{"formula": "NiAl3", "sg": "Pnma", "xc": "r2SCAN meta-GGA", "product of λ and the phonons' mean square energy in r2SCAN, with any correction for spin-orbit coupling [meV²]": 255, "logarithmic mean energy of the phonons that couple [meV]": 23.8}
{"formula": "ordered ZnTe0.5Se0.5", "sg": "R3m", "xc": "phonons at Γ and the response to a field (r2SCAN+rVV10)", "static permittivity, as AMSET was given it": 10.1, "polar phonon's effective energy [meV]": 28}
{"formula": "(100)-oriented Cs2O9Ti4 surface", "sg": "C2/m", "xc": "r2SCAN meta-GGA", "ionization energy [eV]": 3.79}
{"formula": "InNTiZr", "sg": "P-3m1", "xc": "Boltzmann equation in the hybrid HSE06", "share of the lattice thermal conductivity that is tunnelling between modes at 300 K by the Boltzmann equation in HSE06 [%]": 0.52, "mean width of the phonons, as a share of their frequency, at 300 K by the Boltzmann equation in HSE06 [%]": 0.66}
{"formula": "AgGaSe4Zn2", "sg": "I-42m", "xc": "QSGW", "least direct gap by QSGW [eV]": 2.56}
{"formula": "GdTlZn", "sg": "P63/mmc", "xc": "r2SCAN meta-GGA", "remark": "the magnetic order is undecided", "largest atomic moment [μB]": 7.26, "magnetisation [T]": 1.25, "size of the spin polarisation at Fermi level [%]": 9, "lead of parallel spins over the best other order [meV per magnetic atom]": 4}
{"formula": "Ir3Mg13", "sg": "R-3c", "xc": "r2SCAN meta-GGA", "mean ε2 of the transitions between bands from 800 to 2500 nm": 37.4, "mean absorption of a small sphere in water from 700 to 1350 nm [μm² per μm³]": 6.8, "mean absorption of a small sphere in water from 400 to 700 nm [μm² per μm³]": 18.7}
{"formula": "(104)-oriented AlCo4Mn3 surface", "sg": "I4/mmm", "xc": "r2SCAN meta-GGA", "work function [eV]": 4.26}
{"formula": "ordered HgSe0.25S0.75", "sg": "P3221", "xc": "r2SCAN+rVV10", "formation energy [eV/atom]": -0.24}
{"formula": "AgO6TaW", "sg": "Ima2", "xc": "r2SCAN+rVV10", "computed band gap [eV]": 2.54}
{"formula": "Ba3O9Te2", "sg": "P63/mmc", "xc": "BSE on r2SCAN", "linear dichroism of the O K edge [Mb]": 1.42, "depth of the O K edge's first peak under the conduction band by the Bethe-Salpeter equation [eV]": 1.9}
{"formula": "BeCdGe2P4", "sg": "I-4", "xc": "HSE06 hybrid DFT", "formation energy [eV/atom]": -0.21}
{"formula": "stannite Cu2ZnSiTe4", "sg": "I-42m", "xc": "r2SCAN, of the electrons alone, at long wavelengths", "birefringence": 0.141, "refractive index": 3.346}
{"formula": "CGaV3", "sg": "Cmcm", "xc": "GGA-PBEsol", "logarithmic mean energy of the phonons that couple [meV]": 23.5, "London penetration depth without defects [nm]": 87, "coherence length without defects [nm]": 385, "product of λ and the phonons' mean square energy [meV²]": 398}
{"formula": "Al8O14Si", "sg": "Cm", "xc": "r2SCAN meta-GGA", "formation energy [eV/atom]": -3.21}
{"formula": "Ag2GeHgS2Te2", "sg": "C2", "xc": "the Bethe-Salpeter equation for an X-ray absorption spectrum (on r2SCAN's bands)", "cross-section at the first peak of the S K edge by the Bethe-Salpeter equation [Mb]": 0.18}